DFT results

sphalerite (ZnS), +2.4% biaxial strain parallel to (001), zero out-of-plane strain / GLLB-SC / harmonic mean of the directional hole effective masses: 0.408 m0; vs measured: unstrained ZnS (zincblende, F-43m): hole mass = 0.59 m_e (300 K)
TaNb2VO10 (P-4, No. 81), biaxial ε∥ = -3.6%, (001) plane / GGA-PBEsol / calculated direct gap Eg,dir: 2.432 eV
Mo2SbS2 (P21/m, No. 11), -3% biaxial strain parallel to (001), zero out-of-plane strain / GGA-PBEsol / average nearest-neighbor distance ⟨dNN⟩: 2.417 Å / minimum distance from S to its nearest neighbors: 2.324 Å / longest S–neighbour distance in the first coordination sphere: 2.508 Å
GaAl2PAs2 (I-4m2), at 2 GPa / r2SCAN meta-GGA / harmonic mean of the directional hole effective masses: 0.259 m0